Computed values

1. PtPdCo2Si4 [Pm]: MACE-MPA-0 (machine-learned potential) volume 13.3 Å³/atom
2. Cr2AlNbTe6 [R3]: PBEsol volume 23.7 Å³/atom